Simulation summary

| Crystal | Functional | Result |
|---|---|---|
| KBr(100)/SiC₂N₄(100) interface | r2SCAN+rVV10 | shortest nearest-neighbor distance across the interface 2.34 Å; interface dipole Δ -2.49 eV |
| Fm-3m LiF(100) on Fd-3m ZnAl2O4(100) | r2SCAN+rVV10 | shortest nearest-neighbor distance across the interface 1.76 Å; interface dipole Δ -0.781 eV |
| GaS(0001)/AlNbO₄(001) junction | r2SCAN+rVV10 with HSE06 band edges | ΔE_v (GaS relative to AlNbO₄) 2.08 eV; ΔE_c (GaS relative to AlNbO₄) -0.757 eV |
| BiOI(001)/BaZnOS(010) interface | r2SCAN+rVV10 | work of separation W_sep 0.283 J m⁻²; shortest nearest-neighbor distance across the interface 3.46 Å; interface dipole Δ -0.437 eV |